Computed values

r2SCAN + T-matrix and Boltzmann transport run on cubic aluminum arsenide, W substituting for Al, charge state +1, 2 unpaired electrons, free-carrier scattering neglected, defect concentration 1 × 10²⁰ cm⁻³ (remark: this method missed its lab check on dopants that give free carriers; the defect's scattering is probably a little low; leaves out scattering by the defect's spin or reorientation) finished: mode-averaged phonon-defect scattering rate at 0.5 THz with only the interatomic force constants (IFCs) perturbed = 0.0073 ns⁻¹, mode-averaged phonon-defect scattering rate at 1 THz with only the interatomic force constants (IFCs) perturbed = 0.13 ns⁻¹, mode-averaged phonon-defect scattering rate at 1.5 THz with only the interatomic force constants (IFCs) perturbed = 0.75 ns⁻¹, mode-averaged phonon-defect scattering rate at 2 THz with only the interatomic force constants (IFCs) perturbed = 2.8 ns⁻¹, mode-averaged phonon-defect scattering rate at 3 THz with only the interatomic force constants (IFCs) perturbed = 16 ns⁻¹, mode-averaged phonon-defect scattering rate at 4 THz with only the interatomic force constants (IFCs) perturbed = 22 ns⁻¹
r2SCAN + T-matrix and Boltzmann transport run on silicon-I, W substitutional, neutral charge state, spin moment 2 μ_B, defect density 1×10²⁰ cm⁻³ (remark: this method missed its lab check; leaves out scattering by the defect's spin or reorientation) finished: mode-averaged phonon-defect scattering rate at 1 THz with only the interatomic force constants (IFCs) perturbed = 0.099 ns⁻¹, mode-averaged phonon-defect scattering rate at 1.5 THz with only the interatomic force constants (IFCs) perturbed = 0.53 ns⁻¹, mode-averaged phonon-defect scattering rate at 2 THz with only the interatomic force constants (IFCs) perturbed = 1.9 ns⁻¹, mode-averaged phonon-defect scattering rate at 3 THz with only the interatomic force constants (IFCs) perturbed = 17 ns⁻¹, mode-averaged phonon-defect scattering rate at 4 THz with only the interatomic force constants (IFCs) perturbed = 120 ns⁻¹, mode-averaged phonon-defect scattering rate at 6 THz with only the interatomic force constants (IFCs) perturbed = 81 ns⁻¹
HSE06 (partly with r2SCAN force constants) + T-matrix and Boltzmann transport run on ZB indium phosphide, F substituting for P, zero net charge, vacancy-interstitial-type complex with fluorine off-center, concentration 1x10^20 cm^-3 (remark: the same calculation in r2SCAN missed its lab check; rough, as an atom is too loosely held to be harmonic) finished: mode-averaged phonon-defect scattering rate at 0.5 THz with only the interatomic force constants (IFCs) perturbed = 0.24 ns⁻¹, mode-averaged phonon-defect scattering rate at 1 THz with only the interatomic force constants (IFCs) perturbed = 9.0 ns⁻¹, mode-averaged phonon-defect scattering rate at 1.5 THz with only the interatomic force constants (IFCs) perturbed = 90 ns⁻¹, mode-averaged phonon-defect scattering rate at 2 THz with only the interatomic force constants (IFCs) perturbed = 62 ns⁻¹, mode-averaged phonon-defect scattering rate at 3 THz with only the interatomic force constants (IFCs) perturbed = 84 ns⁻¹
HSE06 (partly with r2SCAN force constants) + T-matrix and Boltzmann transport run on alpha-alumina [No. 167], F substituting for O, q = +1, defect density 1×10²⁰ cm⁻³, without phonon-carrier scattering (remark: the same calculation in r2SCAN missed its lab check on dopants that give free carriers; the defect's scattering is probably a little low) finished: mode-averaged phonon-defect scattering rate at 2 THz with only the interatomic force constants (IFCs) perturbed = 0.16 ns⁻¹, mode-averaged phonon-defect scattering rate at 3 THz with only the interatomic force constants (IFCs) perturbed = 0.86 ns⁻¹, mode-averaged phonon-defect scattering rate at 4 THz with only the interatomic force constants (IFCs) perturbed = 2.9 ns⁻¹, mode-averaged phonon-defect scattering rate at 6 THz with only the interatomic force constants (IFCs) perturbed = 19 ns⁻¹, mode-averaged phonon-defect scattering rate at 8 THz with only the interatomic force constants (IFCs) perturbed = 41 ns⁻¹, mode-averaged phonon-defect scattering rate at 12 THz with only the interatomic force constants (IFCs) perturbed = 82 ns⁻¹
PBEsol (partly with r2SCAN force constants) + T-matrix and Boltzmann transport run on 4H-silicon carbide [No. 186], Y substituting for C, 4H phase, Y displaced from the quasi-cubic C site on relaxation, +2 charge state with 1 unpaired spin, 1×10²⁰ defects per cm³, without phonon-electron scattering (remark: the same calculation in r2SCAN missed its lab check on dopants that give free carriers; the defect's scattering is probably a little low; leaves out scattering by the defect's spin or reorientation; from a small supercell, whose images affect the defect strongly) finished: mode-averaged phonon-defect scattering rate at 2 THz with only the interatomic force constants (IFCs) perturbed = 0.81 ns⁻¹, mode-averaged phonon-defect scattering rate at 3 THz with only the interatomic force constants (IFCs) perturbed = 6.1 ns⁻¹, mode-averaged phonon-defect scattering rate at 4 THz with only the interatomic force constants (IFCs) perturbed = 110 ns⁻¹, mode-averaged phonon-defect scattering rate at 6 THz with only the interatomic force constants (IFCs) perturbed = 120 ns⁻¹, mode-averaged phonon-defect scattering rate at 8 THz with only the interatomic force constants (IFCs) perturbed = 220 ns⁻¹, mode-averaged phonon-defect scattering rate at 12 THz with only the interatomic force constants (IFCs) perturbed = 240 ns⁻¹
PBEsol (partly with r2SCAN force constants) + T-matrix and Boltzmann transport run on wurtzite ZnO [P63mc], P on Zn's site, charge +3, no free-carrier scattering, 1e20 defects/cm³ (remark: the same calculation in r2SCAN missed its lab check on dopants that give free carriers; the defect's scattering is probably a little low; the longest shear waves are probably too slow) finished: mode-averaged phonon-defect scattering rate at 0.5 THz with only the interatomic force constants (IFCs) perturbed = 0.079 ns⁻¹, mode-averaged phonon-defect scattering rate at 1 THz with only the interatomic force constants (IFCs) perturbed = 1.1 ns⁻¹
PBEsol (partly with r2SCAN force constants) + T-matrix and Boltzmann transport run on alpha-germanium, Y substitutional, 1E20 defects/cm3 of charge -1, Y relaxes away from the ideal site, phonon scattering by carriers not included (remark: the same calculation in r2SCAN missed its lab check on dopants that give free carriers; from a small supercell, whose images affect the defect strongly; the host's gap nearly or wholly closes in this functional; rough, as an atom is too loosely held to be harmonic; rough, as it relaxed to another structure than r2SCAN's; that move may be an artifact of one k-point; rough, as its distortion may be an artifact of one k-point) finished: mode-averaged phonon-defect scattering rate at 0.5 THz with only the interatomic force constants (IFCs) perturbed = 0.67 ns⁻¹, mode-averaged phonon-defect scattering rate at 1 THz with only the interatomic force constants (IFCs) perturbed = 69 ns⁻¹, mode-averaged phonon-defect scattering rate at 1.5 THz with only the interatomic force constants (IFCs) perturbed = 100 ns⁻¹, mode-averaged phonon-defect scattering rate at 2 THz with only the interatomic force constants (IFCs) perturbed = 110 ns⁻¹, mode-averaged phonon-defect scattering rate at 3 THz with only the interatomic force constants (IFCs) perturbed = 110 ns⁻¹, mode-averaged phonon-defect scattering rate at 4 THz with only the interatomic force constants (IFCs) perturbed = 100 ns⁻¹
PBEsol (partly with r2SCAN force constants) + T-matrix and Boltzmann transport run on beta-gallium oxide, Ca substituting for Ga, octahedral Ga site, -1 charge state, free-carrier scattering neglected, defect concentration 1×10²⁰ cm⁻³ (remark: the same calculation in r2SCAN missed its lab check on dopants that give free carriers; the defect's scattering is probably a little low; the longest shear waves are probably too slow) finished: mode-averaged phonon-defect scattering rate at 1 THz with only the interatomic force constants (IFCs) perturbed = 0.32 ns⁻¹
HSE06 (partly with r2SCAN force constants) + T-matrix and Boltzmann transport run on cubic boron nitride, As substituting for B, defect charge +1, spin moment 1 μ_B, 1×10²⁰ defects per cm³, phonon-electron scattering not included (remark: the same calculation in r2SCAN missed its lab check on dopants that give free carriers; the defect's scattering is probably a little low; leaves out scattering by the defect's spin or reorientation; from a small supercell, whose images affect the defect strongly) finished: mode-averaged phonon-defect scattering rate at 3 THz with only the interatomic force constants (IFCs) perturbed = 0.14 ns⁻¹, mode-averaged phonon-defect scattering rate at 4 THz with only the interatomic force constants (IFCs) perturbed = 0.48 ns⁻¹, mode-averaged phonon-defect scattering rate at 6 THz with only the interatomic force constants (IFCs) perturbed = 2.8 ns⁻¹, mode-averaged phonon-defect scattering rate at 8 THz with only the interatomic force constants (IFCs) perturbed = 12 ns⁻¹, mode-averaged phonon-defect scattering rate at 12 THz with only the interatomic force constants (IFCs) perturbed = 98 ns⁻¹, mode-averaged phonon-defect scattering rate at 16 THz with only the interatomic force constants (IFCs) perturbed = 100 ns⁻¹
HSE06 (partly with r2SCAN force constants) + T-matrix and Boltzmann transport run on wurtzite BeO [P63mc], interstitial Li, charge +1, no free-carrier scattering, 1e20 defects/cm³ (remark: the same calculation in r2SCAN missed its lab check on dopants that give free carriers; the defect's scattering is probably a little low) finished: mode-averaged phonon-defect scattering rate at 3 THz with only the interatomic force constants (IFCs) perturbed = 0.073 ns⁻¹, mode-averaged phonon-defect scattering rate at 4 THz with only the interatomic force constants (IFCs) perturbed = 0.25 ns⁻¹, mode-averaged phonon-defect scattering rate at 6 THz with only the interatomic force constants (IFCs) perturbed = 1.4 ns⁻¹, mode-averaged phonon-defect scattering rate at 8 THz with only the interatomic force constants (IFCs) perturbed = 4.6 ns⁻¹, mode-averaged phonon-defect scattering rate at 12 THz with only the interatomic force constants (IFCs) perturbed = 47 ns⁻¹, mode-averaged phonon-defect scattering rate at 16 THz with only the interatomic force constants (IFCs) perturbed = 90 ns⁻¹
r2SCAN + T-matrix and Boltzmann transport run on c-boron phosphide, Ru substituting for B, q = +1, defect density 1×10²⁰ cm⁻³, without phonon-carrier scattering (remark: this method missed its lab check on dopants that give free carriers) finished: mode-averaged phonon-defect scattering rate at 1.5 THz with only the interatomic force constants (IFCs) perturbed = 0.026 ns⁻¹, mode-averaged phonon-defect scattering rate at 2 THz with only the interatomic force constants (IFCs) perturbed = 0.083 ns⁻¹, mode-averaged phonon-defect scattering rate at 3 THz with only the interatomic force constants (IFCs) perturbed = 0.44 ns⁻¹, mode-averaged phonon-defect scattering rate at 4 THz with only the interatomic force constants (IFCs) perturbed = 1.6 ns⁻¹, mode-averaged phonon-defect scattering rate at 6 THz with only the interatomic force constants (IFCs) perturbed = 42 ns⁻¹, mode-averaged phonon-defect scattering rate at 8 THz with only the interatomic force constants (IFCs) perturbed = 120 ns⁻¹
HSE06 (partly with r2SCAN force constants) + T-matrix and Boltzmann transport run on zincblende gallium arsenide [No. 216], Al interstitial defect, q = +1, defect density 1×10²⁰ cm⁻³, without phonon-carrier scattering (remark: the same calculation in r2SCAN missed its lab check on dopants that give free carriers; the defect's scattering is probably a little low) finished: mode-averaged phonon-defect scattering rate at 0.5 THz with only the interatomic force constants (IFCs) perturbed = 0.034 ns⁻¹, mode-averaged phonon-defect scattering rate at 1 THz with only the interatomic force constants (IFCs) perturbed = 0.78 ns⁻¹, mode-averaged phonon-defect scattering rate at 1.5 THz with only the interatomic force constants (IFCs) perturbed = 16 ns⁻¹, mode-averaged phonon-defect scattering rate at 2 THz with only the interatomic force constants (IFCs) perturbed = 82 ns⁻¹, mode-averaged phonon-defect scattering rate at 3 THz with only the interatomic force constants (IFCs) perturbed = 78 ns⁻¹, mode-averaged phonon-defect scattering rate at 4 THz with only the interatomic force constants (IFCs) perturbed = 110 ns⁻¹
HSE06 (partly with r2SCAN force constants) + T-matrix and Boltzmann transport run on periclase (magnesium oxide), Fe interstitial defect, charge state +1, 3 unpaired electrons, free-carrier scattering neglected, defect concentration 1 × 10²⁰ cm⁻³ (remark: the same calculation in r2SCAN missed its lab check on dopants that give free carriers; the defect's scattering is probably a little low; leaves out scattering by the defect's spin or reorientation; rough, as an atom is too loosely held to be harmonic) finished: mode-averaged phonon-defect scattering rate at 2 THz with only the interatomic force constants (IFCs) perturbed = 110 ns⁻¹, mode-averaged phonon-defect scattering rate at 3 THz with only the interatomic force constants (IFCs) perturbed = 220 ns⁻¹, mode-averaged phonon-defect scattering rate at 4 THz with only the interatomic force constants (IFCs) perturbed = 220 ns⁻¹, mode-averaged phonon-defect scattering rate at 6 THz with only the interatomic force constants (IFCs) perturbed = 240 ns⁻¹, mode-averaged phonon-defect scattering rate at 8 THz with only the interatomic force constants (IFCs) perturbed = 230 ns⁻¹, mode-averaged phonon-defect scattering rate at 12 THz with only the interatomic force constants (IFCs) perturbed = 300 ns⁻¹
PBEsol (partly with r2SCAN force constants) + T-matrix and Boltzmann transport run on bixbyite indium oxide [No. 206], Ga substituting for In, 1 × 10²⁰ cm⁻³ neutral defects on S6 indium sites (remark: the same calculation in r2SCAN missed its lab check) finished: mode-averaged phonon-defect scattering rate at 0.5 THz with only the interatomic force constants (IFCs) perturbed = 0.0023 ns⁻¹, mode-averaged phonon-defect scattering rate at 1 THz with only the interatomic force constants (IFCs) perturbed = 0.036 ns⁻¹, mode-averaged phonon-defect scattering rate at 1.5 THz with only the interatomic force constants (IFCs) perturbed = 0.21 ns⁻¹, mode-averaged phonon-defect scattering rate at 2 THz with only the interatomic force constants (IFCs) perturbed = 0.82 ns⁻¹, mode-averaged phonon-defect scattering rate at 3 THz with only the interatomic force constants (IFCs) perturbed = 7.6 ns⁻¹, mode-averaged phonon-defect scattering rate at 4 THz with only the interatomic force constants (IFCs) perturbed = 8.8 ns⁻¹
HSE06 (partly with r2SCAN force constants) + T-matrix and Boltzmann transport run on zincblende aluminum phosphide [No. 216], Si substituting for P, q = -1, defect density 1×10²⁰ cm⁻³, without phonon-carrier scattering (remark: the same calculation in r2SCAN missed its lab check on dopants that give free carriers; the defect's scattering is probably a little low; the change in the bonds probably reaches beyond the atoms calculated) finished: mode-averaged phonon-defect scattering rate at 1 THz with only the interatomic force constants (IFCs) perturbed = 0.014 ns⁻¹, mode-averaged phonon-defect scattering rate at 1.5 THz with only the interatomic force constants (IFCs) perturbed = 0.078 ns⁻¹, mode-averaged phonon-defect scattering rate at 2 THz with only the interatomic force constants (IFCs) perturbed = 0.29 ns⁻¹, mode-averaged phonon-defect scattering rate at 3 THz with only the interatomic force constants (IFCs) perturbed = 3.3 ns⁻¹, mode-averaged phonon-defect scattering rate at 4 THz with only the interatomic force constants (IFCs) perturbed = 29 ns⁻¹, mode-averaged phonon-defect scattering rate at 6 THz with only the interatomic force constants (IFCs) perturbed = 32 ns⁻¹
r2SCAN + T-matrix and Boltzmann transport run on wurtzite aluminum nitride [No. 186], Ce substituting for Al, q = +1, defect density 1×10²⁰ cm⁻³, without phonon-carrier scattering (remark: this method missed its lab check on dopants that give free carriers; the defect's scattering is probably a little low) finished: mode-averaged phonon-defect scattering rate at 2 THz with only the interatomic force constants (IFCs) perturbed = 2.2 ns⁻¹, mode-averaged phonon-defect scattering rate at 3 THz with only the interatomic force constants (IFCs) perturbed = 19 ns⁻¹, mode-averaged phonon-defect scattering rate at 4 THz with only the interatomic force constants (IFCs) perturbed = 170 ns⁻¹, mode-averaged phonon-defect scattering rate at 6 THz with only the interatomic force constants (IFCs) perturbed = 170 ns⁻¹, mode-averaged phonon-defect scattering rate at 8 THz with only the interatomic force constants (IFCs) perturbed = 100 ns⁻¹, mode-averaged phonon-defect scattering rate at 12 THz with only the interatomic force constants (IFCs) perturbed = 47 ns⁻¹